Computed values

We ran rev-vdW-DF2//r2SCAN+rVV10 on the reaction N-H* + SiH2(NEt2)2 → N-SiH(NEt2)2* + H2 (SiH2(NEt2)2 = bis(diethylamino)silane) on amorphous Si3N4 with 4.3 NH2 and 4.3 NH per nm² (2.33 nm² cell) (remark: not checked against measurements; its edge-sharing tetrahedra may be unusually reactive; one patch of a glass that a learned potential made; the slab has a lower form) and found that its reaction energy (from the separated reactants to the adsorbed products) is -0.80 eV, its reaction energy (from the separated reactants to the separated products) is -0.72 eV, its reaction energy (from the separated reactants to the separated products, with the surface annealed) is -1.25 eV and its desorption energy of the gaseous product is 0.09 eV.
We ran ωB97M-V//ωB97X-D3(BJ) on gaseous Mo(Me-amd)2⁻ (rearranged, anion of: bis(N,N'-dimethylacetamidinato)molybdenum) (remark: the ion is at best metastable) and found that its ground-state spin multiplicity is 2.
When the step edge parallel to [$\bar{1}$2$\bar{1}$0] between (10$\bar{1}$0) terraces of elemental ruthenium (space group P6$_{3}$/mmc) (monolayer-high step on the unreconstructed (20$\bar{2}$1) vicinal surface, 8.5 Å wide terraces with closely spaced top two planes, edge termination second lowest in PBEsol energy, with 6-fold coordinated Ru as its least coordinated atom) is calculated with r2SCAN+rVV10 on rescaled PBEsol geometries (remark: such dipoles came out smaller than the few measured ones), the step dipole moment per period (positive if it lowers the work function) is 0.303 D.
We ran DFT (r2SCAN) on an O atom (bonded to 1 In and 2 Zn; 2.78 Å from the defect) at an O vacancy (charge 0; the missing O was bonded to 1 Ga and 3 Zn; nearest metals Zn at 1.5 Å, Zn at 1.6 Å, Zn at 1.6 Å, Ga at 2.7 Å and In at 3.5 Å) in amorphous In-Ga-Zn oxide (In:Ga:Zn = 1:2:1) (remark: not checked against measurements; a learned potential made the glass; with the core hole its sign may differ) and found that its initial-state O 1s binding-energy shift (relative to its element's mean in the defect-free film) is -0.77 eV and its initial-state O 1s binding-energy shift (relative to the same atom without the defect) is -0.04 eV.
When substitutional Co on the Al site in alpha-aluminum(III) oxide (lowest-energy configuration for each charge state) is calculated with hybrid DFT (HSE06) (remark: not checked against measurements), the change in formation energy at a hydrostatic volume change of -1.5% (charge 0) is -2 meV, the change in formation energy at a hydrostatic volume change of +1.5% (charge 0) is 2 meV, the change in formation energy at -2% biaxial strain in the (001) plane (charge 0) is -11 meV, the change in formation energy at +2% biaxial strain in the (001) plane (charge 0) is -6 meV, the change in formation energy at -1% strain under uniaxial stress along [100] (charge 0) is 0 meV and the change in formation energy at +1% strain under uniaxial stress along [100] (charge 0) is 0 meV.
We ran r2SCAN+rVV10//rev-vdW-DF2 on Al(C$_{2}$H$_{5}$)$_{3}$ on RuAl(100) with Al termination and an O precoverage of 15.8 per nm² (surface cell area 1.07 nm²) (remark: the same calculation in rev-vdW-DF2 missed its lab check on clean surfaces; the surface itself rearranges; an adsorbed state may be short-lived; it may split as it lands; may include a further rebuilding of the surface) and found that its adsorption energy (negative if bound) is -2.29 eV and its change in adsorption energy from the clean surface (positive if weaker) is -0.40 eV.
When the O self-interstitial complexed with substitutional Zr on the Si site in alpha-quartz silicon(IV) oxide (charge state -2, C1 symmetry) is calculated with RPBE at r2SCAN's lattice (remark: further local modes may be missing), the bond length O-Si (at the defect) is 1.710 Å.
We ran optB88-vdW//rev-vdW-DF2 on the decomposition of surface-bound CHCHCHCH(CH)O to surface-bound CHCHCHCH(C)O and hydrogen adatom on Mo(111) (remark: not checked against measurements) and found that its reaction energy (each species adsorbed separately) is -0.67 eV.
We ran r2SCAN+rVV10 on a lone Pt ad-atom on Ni(110) (remark: this method missed its lab check on barriers) and found that its hopping diffusion barrier in the easiest direction is 0.622 eV, its hopping diffusion barrier in the second easiest direction is 1.802 eV and its barrier for exchange with a surface atom is 0.483 eV.
We ran DD-PBE0 on the O-site N dopant in amorphous InGaZnO (In/Ga/Zn = 2/1/3) (site: O, original coordination: 4 In (2.19, 2.22, 2.23, 2.25 Å)) (remark: a learned potential made the glass; not checked against measurements, and a related check on crystals missed; a single hole may be bound too weakly; one site in one model; includes a lasting rearrangement of the glass) and found that its transition level below conduction band (+1/0) is 1.11 eV, its transition level below conduction band (0/-1) is 1.09 eV, its transition level above valence band (+1/0) is 2.09 eV and its transition level above valence band (0/-1) is 2.11 eV.
When Sr2Pd (space group Pnma) (r2SCAN structure, axes b < a < c) is calculated with LAK, the mean Fermi velocity is 3.94 ×10⁵ m/s.
When an O atom (bonded to 4 In; 3.52 Å from the defect) at interstitial H (charge +1; as a hydroxyl; nearest metals Zn at 2.4 Å, Zn at 2.4 Å, In at 2.7 Å, In at 2.7 Å and In at 2.7 Å) in low-density amorphous InGaZnO$_{4}$ (5.24 g/cm³) is calculated with HSE06 on r2SCAN geometries (remark: such values missed their lab check; a learned potential made the glass; the sign means little, as η is near 1), the quadrupole coupling C_Q of ¹⁷O is 1.69 MHz.
We ran DFT (r2SCAN) on the fcc Cu(111) / hcp Ru(0001) junction (the lowest in energy of 3 small samples, listed from the bottom up, matched at 13:12 surface cells, strained by up to 1.4%, each crystal's close-packed rows turned from the last one's by 16°, with about 50% of the atoms exchanged at random between the two interfacial planes) (remark: the mixing is imposed, and needn't be stable) and found that its shortest Cu-Ru distance (between the lower Cu and the upper Ru) is 2.47 Å.
We ran DFT (r2SCAN) on the (30-31) twin boundary in WC-type WC (remark: not checked against measurements) and found that its grain boundary energy is 3.394 J/m² and its excess volume per area is 0.23 Å.
When the gas-phase reaction ZrCp2Cl2 + H2O → ZrCpCl2(OH) + CpH is calculated with ωB97M-V//PBE0-D3(BJ) (remark: not checked against measurements), the reaction enthalpy at 298 K is 28.4 kJ/mol, the Gibbs energy of reaction at 298 K and 1 bar is 13 kJ/mol, the Gibbs energy of reaction at 500 K and 1 bar is 2 kJ/mol and the Gibbs energy of reaction at 700 K and 1 bar is -9 kJ/mol.
We ran DFT (r2SCAN) on substitutional W on the Ir site in iridium(IV) oxide (space group P4$_{2}$/mnm) and found that its Bader charge of W is 3.02 e, its magnetic moment of W is 0.0 μB, its relaxation volume is 2.7 Å³ and its shortest W-O distance is 1.93 Å.
When SiBrCl/MoSi$_{2}$(10$\bar{1}$1) (hexagonal phase, Si termination) is calculated with RPBE//rev-vdW-DF2 (remark: the same calculation in rev-vdW-DF2 missed its lab check; some starts fell apart, so it may be short-lived), the formation energy (against HCl(g), SiH4(g), HBr(g) and H2(g)) is -1.71 eV.
We ran LDA on rescaled PBEsol geometries on the A step (close-packed, with a square microfacet) on the N-ended (111) surface of TiN (space group Fm-3m) (unreconstructed, one layer high, from the vicinal (113) surface with terraces 4.3 Å wide, lowest-energy edge termination in PBEsol at midway chemical potentials, whose least coordinated atom is N with 3 neighbours, with 0.33 fewer N atoms per period than the crystal and its terraces would have) (remark: such dipoles came out smaller than the few measured ones) and found that its step dipole moment per period (positive if it lowers the work function) is 0.964 D.
When the ligand-exchange reaction Si(CH$_{3}$)$_{3}$(N(CH$_{3}$)$_{2}$) + BH$_{3}$ → SiH(CH$_{3}$)$_{2}$(N(CH$_{3}$)$_{2}$) + BH$_{2}$CH$_{3}$ in the gas phase is calculated with PBE0-D3(BJ)//ωB97X-D3(BJ) (remark: not checked against measurements), the reaction enthalpy at 298 K is -12.2 kJ/mol.
We ran DFT (PBEsol) on polar orthorhombic (Pca21) HfO2 with La on 6.25% of the cation sites and Ta on 6.25% of the cation sites (stress-free, one quasi-random Hf28La2Ta2O64 cell) (remark: not checked against measurements) and found that its lattice constant a is 5.251 Å, its lattice constant b is 5.057 Å and its lattice constant c is 5.077 Å.
We ran rev-vdW-DF2 on CO$_{2}$(ads) on CoSi$_{2}$(110) with Co/Si termination (remark: this method missed its lab check on binding energies) and found that its harmonic free energy of adsorption at 10 Pa (200 °C) is 0.53 eV, its harmonic free energy of adsorption at 10 Pa (300 °C) is 0.78 eV and its harmonic free energy of adsorption at 10 Pa (400 °C) is 1.03 eV.
We ran ωB97M-V//ωB97X-D3(BJ) on gas-phase bond cleavage in HfCl(OH)$_{2}$⁻ yielding Hf(OH)$_{2}$ + Cl⁻ (remark: not checked against measurements) and found that its dissociation energy at 0 K is 2.19 eV.
We ran r2SCAN+rVV10 on the reaction Si-O + NH3 → Si-NH2 + H-O of one molecule with one Si-O bond in porous OSG low-k dielectric (SiCOH) with Si:CH3 = 3:2 (represented by Si$_{27}$C$_{18}$O$_{45}$H$_{54}$) (at one Si–O–Si linkage of 131°, 1.64 Å breaking bond selected for a low-energy saddle point, target Si bonded to 3 O and 1 C, leaving O to 2 Si) (remark: this method missed its lab check on reaction energies; the glass is a bond-switching model) and found that its free energy of reaction (each gas at 1 bar, 25 °C) is 0.82 eV, its free energy of reaction (each gas at 1 bar, 400 °C) is 1.42 eV and its free energy of reaction (each gas at 1 bar, 900 °C) is 2.18 eV.
When the gas-phase bond fission of MnO$_{2}$F yielding MnO$_{2}$ + F is calculated with PBE0-D3(BJ)//ωB97X-D3(BJ) (remark: not checked against measurements; a ground state's spin is unsure), the bond dissociation energy at 0 K is 4.20 eV.